Simulation summary

- gas-phase DEA channel SbH2(SiH3) + e⁻ → SbH2⁻ + SiH3: r2SCAN-D4//ωB97X-D3(BJ) (remark: not checked against measurements) thermochemical threshold energy at 0 K 1.03 eV
- sigma-3 asymmetric tilt grain boundary (55-7)/(-1-13) with tilt axis [1-10] in fcc Au: r2SCAN + Landauer transport (remark: this method missed its lab check; a lower structure may exist; may depend on the cell's size) specific resistance 0.243 fΩ m², mean electron reflection probability (incident from the (55-7) grain) 16.1 %, mean electron reflection probability (incident from the (-1-13) grain) 18.6 %, Landauer conductance per area 0.7139 ×10¹⁵ S/m²
- diamond cubic Si (space group Fd-3m), vacancy of Si next to interstitial Li, charge +1, spin 1, about Cs symmetry, nucleus: Si with 4 Si at 2.36 to 2.37 Å, 3.68 Å from the atom with the most spin, mean of 2 alike: DD-PBE0 on HSE06 geometries (remark: the isotropic part lacks core polarization) isotropic ²⁹Si hyperfine coupling a -9.98 MHz, axial ²⁹Si hyperfine coupling b (A∥ = a + 2b) -2.44 MHz
- the 180° domain wall on (10-10) in wurtzite GaP, the zigzag inversion boundary IDB*, at +3% biaxial strain across the polar axis: PBEsol (remark: not checked against measurements; sensitive to the k-mesh) wall energy 184.6 mJ/m²
- amorphous HfO2 with 6.7×10¹⁴ OH/cm², reaction C3H9OSi* + H* → C3H10OSi at a full inhibitor layer of hexamethyldisilazane (bound by SiMe3(NHSiMe3) + H* → SiC3H9* + SiC3H11N; 2.5 per nm²), 1.19 nm² cell: transition-state theory on ωB97M-V//r2SCAN+rVV10 (remark: r2SCAN+rVV10 missed its lab check on layers' densities and losses; one patch of a glass that a learned potential made) Arrhenius activation energy of the forward reaction (250 °C) 0.78 eV, log10 of the rate constant of the forward reaction in s⁻¹ (250 °C) 4.8, log10 of the reverse rate constant in s⁻¹ (250 °C) 12.9, Arrhenius activation energy of desorption of the gaseous product (250 °C) 1.45 eV, log10 of the rate constant of desorption of the gaseous product in s⁻¹ (250 °C) 4.4
- aniline adsorbed on amorphous SiO2 with 2.1 OSiMe3 and 2.1 OH per nm², coverage 0.69 per nm², intact: r2SCAN+rVV10 (remark: distant slab atoms move, so it may depend on the cell's size; one small patch, and a learned potential made the glass; the surface is metastable, as it has a lower form) net Bader charge on the adsorbate 0.06 e, vacuum level shift on adsorption -0.28 eV
- amorphous Ga2O3, Ga atom (neighbours O at 1.91, 1.92, 1.99 and 2.16 Å; nearest metal Ga at 2.98 Å; 2.01 Å from the defect) with the most spin in its sphere at an O vacancy holding one H (charge 0; as H on metal; the missing O was bonded to 3 Ga; nearest metals Ga at 1.9 Å, Ga at 2.0 Å, Ga at 2.4 Å, Ga at 3.4 Å and Ga at 3.6 Å): HSE06 on r2SCAN geometries (remark: not checked against measurements; a learned potential made the glass; it may ionize in a larger cell; this method's Ga and In couplings were 30 to 70% too small in two measured radicals; the isotropic part lacks core polarization; this form is never the stable one in HSE06) isotropic ⁶⁹Ga hyperfine coupling 4627 MHz, principal ⁶⁹Ga hyperfine value (smallest in size) 4578 MHz, principal ⁶⁹Ga hyperfine value (middle in size) 4579 MHz, principal ⁶⁹Ga hyperfine value (largest in size) 4725 MHz
- free pair of neutral fluorine and tantalum atoms, lowest electronic state found, spin-unrestricted: scalar-relativistic CCSD(T) (remark: unlike r2SCAN's) net number of unpaired spins (1.5 Å apart) 2
- bare GaAs (001) slab with a c(4×4)β surface reconstruction, reaction H2(g) → H* + H* (dissociative adsorption) at the two atoms of one dimer (bare As and bare As), the dimer is the middle one of its block, 1.28 nm² cell: transition-state theory on r2SCAN+rVV10 (remark: this method missed its lab check on barriers) log10 of the rate of crossing the barrier in s⁻¹ (from the gas at 1 Torr, per free site, 400 °C) -11.3, log10 of the rate of crossing the barrier in s⁻¹ (from the gas at 1 Torr, per free site, 550 °C) -8.5, log10 of the rate of crossing the barrier in s⁻¹ (from the gas at 1 Torr, per free site, 700 °C) -6.5
- clean (001)-oriented C54 TiSi2 surface, surface Ti atom (bonded to 2 H and 8 Si; level with the adsorbate-free surface's top heavy atom) beside intact adsorbed H2, coverage 0.64 per nm²: PBEsol ΔSCF on r2SCAN+rVV10 geometries (remark: its lab check passed, but had no case like this; the thin slab distorts; the surface is metastable, as it has a lower form) core-level Ti 2p3/2 binding-energy shift (relative to the substrate's own line) 0.35 eV
- gas-phase reaction TaF4Br → TaF4 + Br: PBE0-D3(BJ) Ta-Br distance to the leaving ligand in the reactant 2.411 Å, total Wiberg-Mayer bond order to the leaving ligand 1.11, relaxed force constant of the bond that breaks 230 N/m, Bader charge on the leaving ligand in the reactant -0.47 e, electronic dissociation energy to unrelaxed fragments 421 kJ/mol
- TiN(111) covered by a complete O layer continuing the N sublattice, with H on one third of the O atoms, full inhibitor layer of butylphosphonic acid (bound by BuPO3H2 → BuPO3H2*), 1.62 nm² cell, 4.9 molecules per nm²: RPBE//r2SCAN+rVV10 (remark: r2SCAN+rVV10 missed its lab check on layers' densities and losses) mean reaction energy per molecule -0.14 eV, reaction energy of putting back the most weakly held molecule 1.07 eV
- O1 Zn1, tin replacing zinc paired with a zinc vacancy, charge +1, spin 1/2, about C1 symmetry, nucleus: Zn with 4 O at 1.93 to 2.01 Å, 2.01 Å from the atom with the most spin: DD-PBE0 on HSE06 geometries quadrupole coupling eQVzz/h of ⁶⁷Zn 17.0 MHz, net spin on the atom (in its Voronoi cell) 0.008 electrons
- CH3F adsorbate on the clean (0001) surface of cobalt, coverage 1.19 per nm², intact: rev-vdW-DF2 (remark: the same calculation in r2SCAN+rVV10 missed its lab check) adsorption energy (negative if bound) -0.22 eV
- bare Ru(0001), reaction SiH3(NiPr2) → SiH3* + NiPr2* (SiH3(NiPr2) = (diisopropylamino)silane) at a full inhibitor layer of butanethiol (bound by BuSH → C4H9S* + ½ H2; 5.7 per nm²), less one molecule per cell,, 1.57 nm² cell: optB88-vdW//r2SCAN+rVV10 (remark: not checked against measurements; from a constrained structure, not a true saddle; the inhibitors move aside, over an unknown barrier) transition-state energy (relative to the separated reactants) 2.32 eV, activation barrier (from the adsorbed state) 3.08 eV, shift of the transition-state energy by the inhibitor (inhibited less uninhibited surface, each at its best site) 4.50 eV
- bare RuAl(110) surface, Si atom (in H4NSi3; bonded to H and N, and to 2 Ru and Al of the surface) of reacted trisilylamine (split into H4NSi3 (on Al and Ru) and 5 × H (on Ru)), coverage 1.00 per nm²: PBEsol ΔSCF on r2SCAN+rVV10 geometries (remark: not checked against measurements; other products may be lower) core-level Si 2p3/2 binding-energy shift (relative to Si bonded to 3 H and N in gaseous SiH3(NSi2H6), after adding the adsorbate-free surface's work function) -2.88 eV
- the reaction cyclo[CH2CH2CHCHCH]* → CpH* + H* on Al-terminated γ-TiAl(110): harmonic transition-state theory on RPBE//rev-vdW-DF2 log10 of the forward rate constant in s⁻¹ (200 °C) 3.1, log10 of the forward rate constant in s⁻¹ (300 °C) 4.8, log10 of the forward rate constant in s⁻¹ (400 °C) 6.0, log10 of the backward rate constant in s⁻¹ (300 °C, per site at unit coverages) 5.1
- Ti-decorated Σ5 (310)[001] symmetric tilt GB in face-centred cubic Cu, 1.24 solute atoms per nm²: RPBE (remark: the same calculation in r2SCAN missed its lab check) segregation energy from its most stable site in bulk Cu (negative if bound) (most stable site) -0.65 eV
- Ga1 N1, germanium replacing nitrogen, net spin 3 μB at charge +2 and 2 μB at charge +1, in a metastable form at charge +1: r2SCAN mass-weighted displacement ΔQ between the charge states (+2/+1) 1.63 amu^½ Å, largest displacement of an atom between the charge states (+2/+1) 0.11 Å
- gas-phase reaction B(NHtBu)3 → B(NHtBu)2 + NHtBu: a collision-limit estimate on r2SCAN-D4//PBE0-D3(BJ) (remark: not checked against measurements) log10 of an upper bound on the high-pressure rate constant in s⁻¹ (200 °C) -26.3, log10 of an upper bound on the high-pressure rate constant in s⁻¹ (300 °C) -17.9, log10 of an upper bound on the high-pressure rate constant in s⁻¹ (400 °C) -12.0
- substrate-free HfO2 film with a thickness of 6 cation layers, cut parallel to the (001) plane of the polar Pca21 crystal, polar axis c, 1×2 cell, with 2 × (OH⁻ added on the positive face and H⁺ added on the negative face), doped with 2 Sc for Hf and 1 O vacancy per 52 Å² cell, dopants in the outermost cation layer at the polarization's positive face: PBEsol on r2SCAN+rVV10 geometries (remark: the same calculation in r2SCAN+rVV10 missed its lab check) segregation energy from the film's middle (negative if favorable) 0.009 eV per Sc
- S replacing Si at the (101) twin boundary in NiSi with the MnP structure, one solute atom per 1.01 nm²: RPBE (remark: not checked against measurements; the fracture surfaces are metastable) Rice-Wang change in the work of separation per solute atom (negative if embrittling) (solute at its most stable site on either fracture surface) -2.23 eV
- adsorbed Si5H12 on hydroxylated alpha-Al2O3(0001), 15.3 bridging OH/nm², coverage 0.73 per nm², intact: ωB97M-V//r2SCAN+rVV10 (remark: not checked against measurements) adsorption energy (negative if bound) -0.60 eV
- a-In-Zn-O (cation ratio In:Zn = 5:1), O atom (bonded to 3 In and 1 Zn; 3.59 Å from the defect) at an O vacancy (charge 0; the missing O was bonded to 1 In and 2 Zn; nearest metals In at 1.7 Å, Zn at 1.7 Å, Zn at 2.6 Å, In at 3.5 Å and In at 3.6 Å): HSE06 on r2SCAN geometries (remark: such values missed their lab check; a learned potential made the glass; the sign means little, as η is near 1) quadrupole coupling C_Q of ¹⁷O 2.14 MHz
- hexagonal Al1 N1 (space group P6_3mc), Mg_Al at an (a+c)-type threading mixed dislocation, Burgers vector 1/3⟨11-23⟩, line along [0001], glide plane (1-100), lowest core structure found, one defect per 10.0 Å of line: HSE06 on r2SCAN geometries (remark: not checked against measurements) most stable charge state (at the core, Fermi level at mid-gap) -1 e, most stable charge state (in the bulk, Fermi level at mid-gap) -1 e, transition level above the bulk valence band (+1/-1, at the core) 1.96 eV, transition level above the bulk valence band (0/-1, in the bulk) 0.65 eV
- amorphous 1:1:2 indium-gallium-zinc oxide, O atom (bonded to 2 In and 2 Zn; 2.92 Å from the defect) at interstitial H (charge -1; as a hydroxyl; nearest metals Zn at 2.5 Å, Zn at 2.5 Å, Zn at 2.6 Å, Ga at 2.7 Å and In at 2.8 Å): HSE06 on r2SCAN geometries (remark: such values missed their lab check; a learned potential made the glass; metals trap two of the electrons, and in HSE06 such forms are almost never as stable as charge +1; includes a lasting rearrangement of the glass) quadrupole coupling C_Q of ¹⁷O 4.22 MHz
- transition state for gas-phase ligand exchange between NbCl5 and AlH3 to give NbHCl4 and AlH2Cl, singlet path, step 2 of 2: ωB97X-D3(BJ) Al-Cl distance (bond that the reaction forms) 2.21 Å, Al-Cl Mayer bond order (bond that the reaction forms) 0.76
- gas-phase reaction ZnMe(NHEt) → ZnMe + NHEt: a collision-limit estimate on r2SCAN-D4//PBE0-D3(BJ) (remark: not checked against measurements) log10 of an upper bound on the high-pressure rate constant in s⁻¹ (200 °C) -15.3, log10 of an upper bound on the high-pressure rate constant in s⁻¹ (300 °C) -9.5, log10 of an upper bound on the high-pressure rate constant in s⁻¹ (400 °C) -5.4
- [PdCl2(H2O)2] + Cl⁻ = [PdCl3(H2O)]⁻ + H2O in water: PBE0-D3(BJ)/SMD//B3LYP-D4 with no outer waters (remark: the same calculation in ωB97M-V/SMD missed its lab check; the method's mean absolute error on like measurements is 8.8 log units) log10 of the binding constant at 25 °C 10.5
- gas-phase dissociative ionization e⁻ + Ru(Me-amd)2(CO) → Ru(Me-amd)2⁺ + CO + 2 e⁻, Me-amd: N,N'-dimethylacetamidinato: B2GP-PLYP-D3(BJ)//ωB97X-D3(BJ) (remark: not checked against measurements; a ground state's spin is unsure) thermochemical threshold energy at 0 K 7.99 eV
- gaseous Si(vinyl)2, name: divinylsilicon: binary-encounter-Bethe (BEB) theory on Hartree-Fock orbitals with an ωB97M-V threshold (remark: not checked against measurements) peak total electron-impact ionization cross section 13.5 Å², electron energy at the peak of the ionization cross section 65 eV
- free pair of neutral strontium and hafnium atoms, lowest electronic state found, relative to the separate atoms: scalar-relativistic r2SCAN (remark: not checked against measurements) interaction energy (0.8 Å apart) 566.0 eV, interaction energy (0.9 Å apart) 351.3 eV, interaction energy (1 Å apart) 223.0 eV